Computed values

With transition-state theory on r2SCAN+rVV10, we obtain for the reaction [C4H9S]* + Hf(OiPr)4 → OiPr* + [C4H9S]Hf(OiPr)3 (Hf(OiPr)4 = tetraisopropoxohafnium) at a full inhibitor layer of butanethiol (bound by BuSH → C4H9S* + ½ H2; 5.7 per nm²) on bare Ru(0001) surface (1.57 nm² cell, gas at 10 Pa) (remark: not checked against measurements; a structure isn't fully relaxed; a surface atom is drawn up, over an unknown barrier; an inhibitor lifts off the surface, over an unknown barrier; from a constrained structure, not a true saddle; with estimated vibrations) a base-10 logarithm of the Arrhenius A factor for reaction from the adsorbed precursor state in s⁻¹ at 250 °C of 11.4 and a log10 of the surface reaction rate constant relative to the adsorbed state, k in s⁻¹, T = 250 °C of -54.4.